Computed values

Calculations on P-doped 2H-MoS2 (P63/mmc) with 1% of S sites substituted (3.7×10²⁰ cm⁻³) (bulk layered crystal, periodic array of neutral dopants, at the undoped r2SCAN+rVV10 lattice, no spin-orbit coupling) with TASK on r²SCAN+rVV10 geometries (remark: not checked against measurements) yield an energy of the conduction valley at K relative to the valley between Γ and K (undoped host) of -0.072 eV and a change on doping in the energy of the conduction valley at K relative to the valley between Γ and K of 0.001 eV.

With TASK on r²SCAN+rVV10 geometries, we obtain for 2H-MoS2 (P63/mmc) with Br on 1% of the S sites (3.7×10²⁰ cm⁻³) (bulk layered crystal, periodic array of neutral dopants, at the undoped r2SCAN+rVV10 lattice, site symmetry m, no spin-orbit coupling) (remark: not checked against measurements; another form is close in energy, and other methods may prefer it) an energy of the conduction valley at K relative to the valley between Γ and K (undoped host) of -0.072 eV and a change on doping in the energy of the conduction valley at K relative to the valley between Γ and K of 0.007 eV.